Computed values

| compound | symmetry | theory | remark | energy relative to the composition-weighted average of CdIn2S4 and CdAl2S4 in their I4/m forms [meV per atom] |
|---|---|---|---|---|
| CdAlInS4 | I-4, no. 82 | WC | doubtful: it includes the strain energy of another functional's geometry | 3.232 |